r2SCAN+rVV10 gives tetragonal (P42/nmc) HfO2 with Y on 6.25% of the cation sites and Ta on 6.25% of the cation sites (stress-free, one quasi-random Hf28Y2Ta2O64 cell) (remark: not checked against measurements; the tetragonal cell is distorted, and is tetragonal only on average) a shortest edge of the pseudocubic cell of 5.070 Å, a middle edge of the pseudocubic cell of 5.072 Å and a longest edge of the pseudocubic cell of 5.186 Å.
r2SCAN+rVV10 predicts that Ce-substituted Pca2₁ Hf<sub>0.5</sub>Zr<sub>0.5</sub>O<sub>2</sub>, 6.25% of cation sites (in-plane cell vectors of the polar phase's (111) plane scaled by -1% biaxial strain, own orientation of lowest energy, one special quasi-random Hf<sub>15</sub>Zr<sub>15</sub>Ce<sub>2</sub>O<sub>64</sub> cell) (remark: not checked against measurements) has a shortest edge of the pseudocubic cell of 5.054 Å, a middle edge of the pseudocubic cell of 5.080 Å and a longest edge of the pseudocubic cell of 5.241 Å.
LDA gives tetragonal (P42/nmc) Hf0.5Zr0.5O2 with Al on 12.5% of the cation sites and compensating vacancies on 3.12% of the O sites (stress-free, one quasi-random Hf14Zr14Al4O62 cell) (remark: not checked against measurements; the tetragonal cell is distorted, and is tetragonal only on average) a shortest edge of the pseudocubic cell of 4.986 Å, a middle edge of the pseudocubic cell of 5.015 Å and a longest edge of the pseudocubic cell of 5.082 Å.
PBEsol gives non-polar orthorhombic (Pbcn) HfO2 with Y on 12.5% of the cation sites and F on 6.25% of the anion sites (stress-free, one quasi-random Hf28Y4O60F4 cell) (remark: not checked against measurements) a shortest edge of the pseudocubic cell of 4.992 Å, a middle edge of the pseudocubic cell of 5.206 Å and a longest edge of the pseudocubic cell of 5.644 Å.
PBEsol predicts that t-Hf<sub>0.5</sub>Zr<sub>0.5</sub>O<sub>2</sub>:Sr (P42/nmc) with 3.12% Sr on the cation sublattice and 1.56% charge-compensating V_O on the O sublattice (in-plane cell vectors of the polar phase's (111) plane scaled by -3% biaxial strain, own orientation of lowest energy, one special quasi-random Zr<sub>16</sub>Hf<sub>15</sub>SrO<sub>63</sub> cell) (remark: not checked against measurements; the tetragonal cell is distorted, and is tetragonal only on average) has a shortest edge of the pseudocubic cell of 5.113 Å, a middle edge of the pseudocubic cell of 5.122 Å and a longest edge of the pseudocubic cell of 5.249 Å.
PBEsol predicts that t-ZrO<sub>2</sub>:Ca (P42/nmc) with 3.12% Ca on the cation sublattice and 1.56% charge-compensating V_O on the O sublattice (in-plane cell vectors of the polar phase's (111) plane scaled by +3% biaxial strain, own orientation of lowest energy, one special quasi-random Zr<sub>31</sub>CaO<sub>63</sub> cell) (remark: not checked against measurements; the tetragonal cell is distorted, and is tetragonal only on average) has a shortest edge of the pseudocubic cell of 5.130 Å, a middle edge of the pseudocubic cell of 5.140 Å and a longest edge of the pseudocubic cell of 5.246 Å.
LDA predicts that Pbca HfO<sub>2</sub> with 6.25% Sn cation-site substitution and 3.12% uncompensated O-site vacancies (no applied stress, one SQS realization with cell contents Hf<sub>30</sub>Sn<sub>2</sub>O<sub>62</sub>) (remark: not checked against measurements) has a shortest edge of the pseudocubic cell of 4.930 Å, a middle edge of the pseudocubic cell of 5.026 Å and a longest edge of the pseudocubic cell of 5.182 Å.
r2SCAN+rVV10 gives HfO<sub>2</sub> + 3.12 at.% Sr (cation basis), orthorhombic Pbca, antipolar, with 1.56% of O sites empty to balance the dopant charge (no applied stress, one SQS realization with cell contents Hf<sub>31</sub>SrO<sub>63</sub>) (remark: not checked against measurements) a shortest edge of the pseudocubic cell of 4.998 Å, a middle edge of the pseudocubic cell of 5.076 Å and a longest edge of the pseudocubic cell of 5.237 Å.
r2SCAN predicts that t-HfO<sub>2</sub>:Y (P42/nmc) with 6.25% Y on the cation sublattice and 1.56% charge-compensating V_O on the O sublattice (in-plane cell vectors of the polar phase's (111) plane scaled by -3% biaxial strain, own orientation of lowest energy, one special quasi-random Hf<sub>30</sub>Y<sub>2</sub>O<sub>63</sub> cell) (remark: not checked against measurements; the tetragonal cell is distorted, and is tetragonal only on average) has a shortest edge of the pseudocubic cell of 5.125 Å, a middle edge of the pseudocubic cell of 5.143 Å and a longest edge of the pseudocubic cell of 5.277 Å.
HSE06 gives tetragonal (P42/nmc) ZrO<sub>2</sub>:La,F with La at a cation-site fraction of 12.5% and F at an anion-site fraction of 6.25% (no applied stress, one SQS realization with cell contents Zr<sub>28</sub>La<sub>4</sub>O<sub>60</sub>F<sub>4</sub>) (remark: not checked against measurements; the tetragonal cell is distorted, and is tetragonal only on average) a shortest edge of the pseudocubic cell of 5.176 Å, a middle edge of the pseudocubic cell of 5.176 Å and a longest edge of the pseudocubic cell of 5.261 Å.
r2SCAN+rVV10 gives HfO<sub>2</sub> + 12.5 at.% Fe (cation basis), orthorhombic Pbca, antipolar, with 3.12% of O sites empty to balance the dopant charge (no applied stress, one SQS realization with cell contents Hf<sub>28</sub>Fe<sub>4</sub>O<sub>62</sub>) (remark: not checked against measurements; an electronic state is unsure) a shortest edge of the pseudocubic cell of 4.982 Å, a middle edge of the pseudocubic cell of 5.017 Å and a longest edge of the pseudocubic cell of 5.210 Å.
LDA predicts that t-Hf<sub>0.5</sub>Zr<sub>0.5</sub>O<sub>2</sub>:Be (P42/nmc) with 6.25% Be on the cation sublattice and 3.12% charge-compensating V_O on the O sublattice (no applied stress, one SQS realization with cell contents Hf<sub>15</sub>Zr<sub>15</sub>Be<sub>2</sub>O<sub>62</sub>) (remark: not checked against measurements) has a shortest edge of the pseudocubic cell of 5.009 Å, a middle edge of the pseudocubic cell of 5.014 Å and a longest edge of the pseudocubic cell of 5.079 Å.
PBEsol predicts that vacancy-compensated Sr-doped ZrO<sub>2</sub> (monoclinic, P21/c) with 6.25% Sr on cation sites and 3.12% vacancies on O sites (in-plane cell vectors of the polar phase's (001) plane scaled by +2% biaxial strain, own orientation of lowest energy, one special quasi-random Zr<sub>30</sub>Sr<sub>2</sub>O<sub>62</sub> cell) (remark: not checked against measurements) has a shortest edge of the pseudocubic cell of 5.158 Å, a middle edge of the pseudocubic cell of 5.170 Å and a longest edge of the pseudocubic cell of 5.384 Å.
r2SCAN gives vacancy-compensated Mg-doped Hf<sub>0.5</sub>Zr<sub>0.5</sub>O<sub>2</sub> (monoclinic, P21/c) with 3.12% Mg on cation sites and 1.56% vacancies on O sites (in-plane cell vectors of the polar phase's (111) plane scaled by -2% biaxial strain, own orientation of lowest energy, one special quasi-random Zr<sub>16</sub>Hf<sub>15</sub>MgO<sub>63</sub> cell) (remark: not checked against measurements; the monoclinic phase is strongly distorted) a shortest edge of the pseudocubic cell of 5.055 Å, a middle edge of the pseudocubic cell of 5.166 Å and a longest edge of the pseudocubic cell of 5.361 Å.
r2SCAN+rVV10 gives t-HfO<sub>2</sub>:Sr (P42/nmc) with 3.12% Sr on the cation sublattice and 1.56% charge-compensating V_O on the O sublattice (in-plane cell vectors of the polar phase's (111) plane scaled by +2% biaxial strain, own orientation of lowest energy, one special quasi-random Hf<sub>31</sub>SrO<sub>63</sub> cell) (remark: not checked against measurements; the tetragonal cell is distorted, and is tetragonal only on average) a shortest edge of the pseudocubic cell of 5.085 Å, a middle edge of the pseudocubic cell of 5.098 Å and a longest edge of the pseudocubic cell of 5.220 Å.
r2SCAN+rVV10 predicts that HfO<sub>2</sub> + 6.25 at.% Ti (cation basis), orthorhombic Pbca, antipolar (in-plane cell vectors of the polar phase's (111) plane scaled by +3% biaxial strain, own orientation of lowest energy, one special quasi-random Hf<sub>30</sub>Ti<sub>2</sub>O<sub>64</sub> cell) (remark: not checked against measurements) has a shortest edge of the pseudocubic cell of 5.048 Å, a middle edge of the pseudocubic cell of 5.092 Å and a longest edge of the pseudocubic cell of 5.274 Å.
r2SCAN+rVV10 predicts that antipolar orthorhombic (Pbca) HfO2 with Zr on 50% of the cation sites, with the dopants filling adjacent cation planes in turn, normal to the polar phase's c axis (supercell of Hf<sub>16</sub>Zr<sub>16</sub>O<sub>64</sub>, σ<sub>ij</sub> = 0 for all components) has a shortest edge of the pseudocubic cell of 5.012 Å, a middle edge of the pseudocubic cell of 5.066 Å and a longest edge of the pseudocubic cell of 5.239 Å.
LDA gives t-HfO<sub>2</sub>:Mg (P42/nmc) with 3.12% Mg on the cation sublattice and 1.56% charge-compensating V_O on the O sublattice (in-plane cell vectors of the polar phase's (111) plane scaled by -2% biaxial strain, own orientation of lowest energy, one special quasi-random Hf<sub>31</sub>MgO<sub>63</sub> cell) (remark: not checked against measurements; the tetragonal cell is distorted, and is tetragonal only on average) a shortest edge of the pseudocubic cell of 5.021 Å, a middle edge of the pseudocubic cell of 5.025 Å and a longest edge of the pseudocubic cell of 5.045 Å.
r2SCAN+rVV10 predicts that Hf<sub>0.5</sub>Zr<sub>0.5</sub>O<sub>2</sub> + 6.25 at.% La (cation basis), orthorhombic Pbca, antipolar, with 1.56% of O sites empty to balance the dopant charge (in-plane cell vectors of the polar phase's (111) plane scaled by 0% biaxial strain, own orientation of lowest energy, one special quasi-random Hf<sub>15</sub>Zr<sub>15</sub>La<sub>2</sub>O<sub>63</sub> cell) (remark: not checked against measurements) has a shortest edge of the pseudocubic cell of 5.043 Å, a middle edge of the pseudocubic cell of 5.104 Å and a longest edge of the pseudocubic cell of 5.272 Å.
r2SCAN+rVV10 gives antipolar orthorhombic (Pbca) Hf0.5Zr0.5O2 with La on 6.25% of the cation sites, Ga on 6.25% of the cation sites and compensating vacancies on 3.12% of the O sites (stress-free, one quasi-random Hf14Zr14La2Ga2O62 cell) (remark: not checked against measurements) a shortest edge of the pseudocubic cell of 5.053 Å, a middle edge of the pseudocubic cell of 5.121 Å and a longest edge of the pseudocubic cell of 5.213 Å.
PBEsol gives vacancy-compensated Ca-doped HfO<sub>2</sub> (monoclinic, P21/c) with 6.25% Ca on cation sites and 3.12% vacancies on O sites (in-plane cell vectors of the polar phase's (001) plane scaled by +2% biaxial strain, own orientation of lowest energy, one special quasi-random Hf<sub>30</sub>Ca<sub>2</sub>O<sub>62</sub> cell) (remark: not checked against measurements) a shortest edge of the pseudocubic cell of 5.122 Å, a middle edge of the pseudocubic cell of 5.137 Å and a longest edge of the pseudocubic cell of 5.343 Å.
LDA predicts that monoclinic (P21/c) ZrO2 with Ga on 12.5% of the cation sites and compensating vacancies on 3.12% of the O sites (clamped to the polar phase's (111) plane at +2% biaxial strain, in its own lowest orientation, one quasi-random Zr28Ga4O62 cell) (remark: not checked against measurements) has a shortest edge of the pseudocubic cell of 4.900 Å, a middle edge of the pseudocubic cell of 5.087 Å and a longest edge of the pseudocubic cell of 5.270 Å.
PBEsol predicts that the P21/c monoclinic phase of ZrO<sub>2</sub> with Ce dopants occupying 12.5% of cation sites (no applied stress, one SQS realization with cell contents Zr<sub>28</sub>Ce<sub>4</sub>O<sub>64</sub>) has a shortest edge of the pseudocubic cell of 5.194 Å, a middle edge of the pseudocubic cell of 5.236 Å and a longest edge of the pseudocubic cell of 5.357 Å.
HSE06 predicts that tetragonal (P42/nmc) ZrO<sub>2</sub> with Ce on 12.5% of the cation sites, the dopants occupying adjacent cation planes in turn, normal to the b axis of the polar phase (supercell of Zr<sub>28</sub>Ce<sub>4</sub>O<sub>64</sub>, σ<sub>ij</sub> = 0 for all components) (remark: not checked against measurements) has a shortest edge of the pseudocubic cell of 5.118 Å, a middle edge of the pseudocubic cell of 5.121 Å and a longest edge of the pseudocubic cell of 5.235 Å.
r2SCAN gives monoclinic (P21/c) HfO2 with Si on 12.5% of the cation sites (stress-free, one quasi-random Hf28Si4O64 cell) (remark: not checked against measurements; the monoclinic phase is strongly distorted) a shortest edge of the pseudocubic cell of 5.054 Å, a middle edge of the pseudocubic cell of 5.079 Å and a longest edge of the pseudocubic cell of 5.337 Å.
r2SCAN+rVV10 predicts that vacancy-compensated Er-doped Hf<sub>0.5</sub>Zr<sub>0.5</sub>O<sub>2</sub> (monoclinic, P21/c) with 6.25% Er on cation sites and 1.56% vacancies on O sites (in-plane cell vectors of the polar phase's (111) plane scaled by 0% biaxial strain, own orientation of lowest energy, one special quasi-random Hf<sub>15</sub>Zr<sub>15</sub>Er<sub>2</sub>O<sub>63</sub> cell) (remark: not checked against measurements; the monoclinic phase is strongly distorted) has a shortest edge of the pseudocubic cell of 5.097 Å, a middle edge of the pseudocubic cell of 5.184 Å and a longest edge of the pseudocubic cell of 5.372 Å.
r2SCAN+rVV10 predicts that HfO<sub>2</sub> + 6.25 at.% Bi (cation basis), orthorhombic Pbca, antipolar, with 1.56% of O sites empty to balance the dopant charge (no applied stress, one SQS realization with cell contents Hf<sub>30</sub>Bi<sub>2</sub>O<sub>63</sub>) (remark: not checked against measurements) has a shortest edge of the pseudocubic cell of 5.006 Å, a middle edge of the pseudocubic cell of 5.083 Å and a longest edge of the pseudocubic cell of 5.248 Å.
r2SCAN gives (Lu, Nb)-codoped t-ZrO<sub>2</sub> (P42/nmc) with dopants on 12.5% and 12.5% of cation sites, respectively (no applied stress, one SQS realization with cell contents Zr<sub>24</sub>Lu<sub>4</sub>Nb<sub>4</sub>O<sub>64</sub>) (remark: not checked against measurements) a shortest edge of the pseudocubic cell of 5.103 Å, a middle edge of the pseudocubic cell of 5.120 Å and a longest edge of the pseudocubic cell of 5.215 Å.
r2SCAN+rVV10 gives Ga/Nb co-doped orthorhombic Pbcn Hf<sub>0.5</sub>Zr<sub>0.5</sub>O<sub>2</sub> with 12.5% Ga and 12.5% Nb on the cation sites (no applied stress, one SQS realization with cell contents Hf<sub>12</sub>Zr<sub>12</sub>Ga<sub>4</sub>Nb<sub>4</sub>O<sub>64</sub>) (remark: not checked against measurements) a shortest edge of the pseudocubic cell of 4.895 Å, a middle edge of the pseudocubic cell of 5.126 Å and a longest edge of the pseudocubic cell of 5.636 Å.
HSE06 gives t-ZrO<sub>2</sub>:Yb (P42/nmc) with 6.25% Yb on the cation sublattice and 1.56% charge-compensating V_O on the O sublattice (no applied stress, one SQS realization with cell contents Zr<sub>30</sub>Yb<sub>2</sub>O<sub>63</sub>) (remark: not checked against measurements) a shortest edge of the pseudocubic cell of 5.088 Å, a middle edge of the pseudocubic cell of 5.092 Å and a longest edge of the pseudocubic cell of 5.178 Å.
r2SCAN+rVV10 predicts that tetragonal P42/nmc HfO<sub>2</sub> with Si substituting 6.25% of the cations (in-plane cell vectors of the polar phase's (001) plane scaled by 0% biaxial strain, own orientation of lowest energy, one special quasi-random Hf<sub>30</sub>Si<sub>2</sub>O<sub>64</sub> cell) (remark: not checked against measurements; the tetragonal cell is distorted, and is tetragonal only on average) has a shortest edge of the pseudocubic cell of 4.988 Å, a middle edge of the pseudocubic cell of 5.035 Å and a longest edge of the pseudocubic cell of 5.270 Å.
r2SCAN gives m-Hf<sub>0.5</sub>Zr<sub>0.5</sub>O<sub>2</sub> (space group P21/c) with substitutional Gd at 12.5% and Ge at 6.25% of cation sites plus charge-compensating vacancies at 3.12% of O sites (no applied stress, one SQS realization with cell contents Hf<sub>13</sub>Zr<sub>13</sub>Gd<sub>4</sub>Ge<sub>2</sub>O<sub>62</sub>) (remark: not checked against measurements) a shortest edge of the pseudocubic cell of 5.189 Å, a middle edge of the pseudocubic cell of 5.198 Å and a longest edge of the pseudocubic cell of 5.351 Å.